First-principles data

formula, symmetry, system, method, result
tetragonal ordered Cd0.2Zn0.8Se, #119, -, r2SCAN meta-GGA, mean phonon frequency ⟨ω⟩ for Cd atoms 103 cm⁻¹; mean phonon frequency ⟨ω⟩ for Zn atoms 144 cm⁻¹; mean phonon frequency ⟨ω⟩ for Se atoms 157 cm⁻¹
YAsSe, Pnma, "As 3d core level, reference: arsenic, in space group 166", r2SCAN meta-GGA, binding energy relative to the Fermi level 40.76 eV; ΔBE -0.94 eV; initial-state CLS -0.98 eV; screening contribution to the core-level shift 0.04 eV